According to HSE06-D3(BJ)//r2SCAN+rVV10, the reaction HfCl4 → HfCl3* + Cl* at a full inhibitor layer of butylamine (bound by BuNH2 + OH* → C4H10N* + H2O; 4.2 per nm²), less one molecule per cell, on non-crystalline HfO2 with 6.7 surface OH groups per square nanometer (1.19 nm² cell) (remark: not checked against measurements; an unconfirmed saddle; one patch of a glass that a learned potential made) has a transition-state energy (relative to the separated reactants) of -2.05 eV, an activation barrier (from the adsorbed state) of 0.18 eV and a shift of the transition-state energy by the inhibitor (inhibited less uninhibited surface, each at its best site) of 0.32 eV.

According to rev-vdW-DF2 on r2SCAN+rVV10 geometries, the reaction Si-O + HF → Si-F + H-O of one molecule with one Si-O bond in amorphous SiO_x (x = 1.5) in a supercell of composition Si44O66 (at one 1.65 Å bond picked for a low product, with the attacked Si bonded to 2 O and 2 Si, and the leaving O to 2 Si at an angle of 153° to the bond) (remark: barely checked against measurements; the glass is a bond-switching model; probably about 0.2 eV too low, to judge by coupled cluster on molecules) has a transition-state energy (relative to the free gas and the empty glass) of 0.50 eV and an activation barrier (from the molecule's lowest state beside the bond) of 0.84 eV.